{"compound": "amorphous indium gallium zinc oxide with an atomic ratio of In:Ga:Zn = 1:1:2", "system": "O atom (of a hydroxyl; neighbours In at 2.18 Å (which has 6 O), In at 2.19 Å (6 O); H at 0.970 Å; 0.97 Å from the defect) at interstitial H (charge +1; as a hydroxyl; nearest metals In at 2.7 Å, In at 2.8 Å, Zn at 2.9 Å, Zn at 2.9 Å and Ga at 3.1 Å), 1 eV broadening applied, energy calibrant: measured ZnO peak", "method": "LAK with a full core hole on r2SCAN geometries", "remark": "such values missed their lab check; a learned potential made the glass", "oxygen K-edge photoabsorption onset (defined by σ reaching 0.25 Mb) [eV]": 532.87, "center of mass of the O K-edge XAS spectrum between 528 and 548 eV [eV]": 539.07, "E_peak (O K-edge XAS, peak 1 of 3) [eV]": 534.6, "position of the 2nd of 3 oxygen K-edge absorption peaks [eV]": 537.5, "O K-edge absorption peak energy (3rd of 3 peaks) [eV]": 545.5}
{"compound": "amorphous indium gallium zinc oxide with an atomic ratio of In:Ga:Zn = 2:1:1", "system": "O atom (of a hydroxyl; neighbours In at 2.10 Å (which has 5 O), In at 2.17 Å (5 O), In at 2.27 Å (6 O); H at 0.997 Å; 1.0 Å from the defect) at interstitial H (charge +1; as a hydroxyl; nearest metals In at 2.4 Å, In at 2.5 Å, Ga at 2.6 Å, In at 2.8 Å and In at 3.0 Å), 1 eV broadening applied, energy calibrant: measured ZnO peak", "method": "LAK with a full core hole on r2SCAN geometries", "remark": "such values missed their lab check; a learned potential made the glass", "oxygen K-edge photoabsorption onset (defined by σ reaching 0.25 Mb) [eV]": 533.77, "center of mass of the O K-edge XAS spectrum between 528 and 548 eV [eV]": 539.47, "E_peak (O K-edge XAS, peak 1 of 2) [eV]": 538.0, "position of the 2nd of 2 oxygen K-edge absorption peaks [eV]": 539.5}
{"compound": "amorphous In-Ga-Zn oxide (In:Ga:Zn = 4:2:3)", "system": "O atom (neighbours In at 2.11 Å (which has 5 O), In at 2.11 Å (5 O), In at 2.12 Å (5 O); 2.59 Å from the defect) at an O vacancy (charge +2; the missing O was bonded to 4 In; nearest metals In at 2.3 Å, In at 2.5 Å, In at 2.6 Å, Zn at 3.2 Å and In at 3.4 Å), 1 eV broadening, energy scale calibrated to ZnO's measured peak", "method": "r2SCAN with half a core hole", "remark": "such values missed their lab check; a learned potential made the glass", "oxygen K-edge photoabsorption onset (defined by σ reaching 0.25 Mb) [eV]": 531.09, "center of mass of the O K-edge XAS spectrum between 528 and 548 eV [eV]": 538.27, "E_peak (O K-edge XAS, peak 1 of 3) [eV]": 532.6, "position of the 2nd of 3 oxygen K-edge absorption peaks [eV]": 537.3, "O K-edge absorption peak energy (3rd of 3 peaks) [eV]": 539.4}
{"compound": "amorphous indium gallium zinc oxide with an atomic ratio of In:Ga:Zn = 1:4:1", "system": "O atom (neighbours Ga at 1.91 Å (which has 5 O), Zn at 2.03 Å (5 O), Zn at 2.06 Å (4 O), In at 2.11 Å (6 O)), quenched structure 7, no defects, broadening of 1 eV, energy axis shifted so the ZnO peak matches experiment", "method": "LAK with a full core hole on r2SCAN geometries", "remark": "such values missed their lab check; a learned potential made the glass", "oxygen K-edge photoabsorption onset (defined by σ reaching 0.25 Mb) [eV]": 532.32, "center of mass of the O K-edge XAS spectrum between 528 and 548 eV [eV]": 538.68, "position of the only O K-edge absorption peak [eV]": 537.0}
{"compound": "amorphous indium gallium zinc oxide with an atomic ratio of In:Ga:Zn = 3:2:1", "system": "O atom (of a hydroxyl; neighbours Ga at 1.97 Å (which has 5 O), In at 2.22 Å (6 O), In at 2.47 Å (6 O); H at 0.975 Å; 0.97 Å from the defect) at interstitial H (charge +1; as a hydroxyl; nearest metals Ga at 2.4 Å, In at 2.6 Å, Ga at 2.7 Å, Ga at 2.7 Å and In at 3.2 Å), 1 eV broadening applied, energy calibrant: measured ZnO peak", "method": "r2SCAN with half a core hole", "remark": "such values missed their lab check; a learned potential made the glass", "oxygen K-edge photoabsorption onset (defined by σ reaching 0.25 Mb) [eV]": 533.63, "center of mass of the O K-edge XAS spectrum between 528 and 548 eV [eV]": 540.22, "E_peak (O K-edge XAS, peak 1 of 3) [eV]": 538.3, "position of the 2nd of 3 oxygen K-edge absorption peaks [eV]": 539.9, "O K-edge absorption peak energy (3rd of 3 peaks) [eV]": 542.0}
{"compound": "amorphous gallium zinc oxide with an atomic Ga:Zn ratio of 1:5", "system": "O atom (neighbours Zn at 1.90 Å (which has 4 O), Zn at 1.96 Å (4 O), Zn at 1.97 Å (4 O), Zn at 2.03 Å (4 O)), quenched structure 4, no defects, broadening of 1 eV, energy axis shifted so the ZnO peak matches experiment", "method": "LAK with a full core hole on r2SCAN geometries", "remark": "such values missed their lab check; a learned potential made the glass", "oxygen K-edge photoabsorption onset (defined by σ reaching 0.25 Mb) [eV]": 531.87, "center of mass of the O K-edge XAS spectrum between 528 and 548 eV [eV]": 538.73, "E_peak (O K-edge XAS, peak 1 of 3) [eV]": 534.2, "position of the 2nd of 3 oxygen K-edge absorption peaks [eV]": 536.3, "O K-edge absorption peak energy (3rd of 3 peaks) [eV]": 538.4}
{"compound": "amorphous InGaZnO4 with a low mass density of 4.75 g cm⁻³", "system": "O atom (neighbours Ga at 1.77 Å (which has 4 O), Zn at 1.94 Å (4 O), Zn at 1.96 Å (3 O)), quenched structure 7, no defects, broadening of 1 eV, energy axis shifted so the ZnO peak matches experiment", "method": "LAK with a full core hole on r2SCAN geometries", "remark": "such values missed their lab check; a learned potential made the glass", "oxygen K-edge photoabsorption onset (defined by σ reaching 0.25 Mb) [eV]": 531.60, "center of mass of the O K-edge XAS spectrum between 528 and 548 eV [eV]": 538.41, "E_peak (O K-edge XAS, peak 1 of 2) [eV]": 533.7, "position of the 2nd of 2 oxygen K-edge absorption peaks [eV]": 536.7}
{"compound": "amorphous indium gallium oxide with an atomic In:Ga ratio of 1:5", "system": "O atom (neighbours Ga at 1.86 Å (which has 4 O), Ga at 1.93 Å (5 O), In at 2.06 Å (5 O); 3.76 Å from the defect) at an O vacancy (charge 0; the missing O was bonded to 3 Ga; nearest metals Ga at 1.5 Å, Ga at 1.6 Å, Ga at 2.3 Å, In at 3.5 Å and Ga at 3.7 Å), 1 eV broadening applied, energy calibrant: measured ZnO peak", "method": "LAK with a full core hole on r2SCAN geometries", "remark": "such values missed their lab check; a learned potential made the glass", "oxygen K-edge photoabsorption onset (defined by σ reaching 0.25 Mb) [eV]": 532.22, "center of mass of the O K-edge XAS spectrum between 528 and 548 eV [eV]": 538.58, "E_peak (O K-edge XAS, peak 1 of 2) [eV]": 535.1, "position of the 2nd of 2 oxygen K-edge absorption peaks [eV]": 541.0}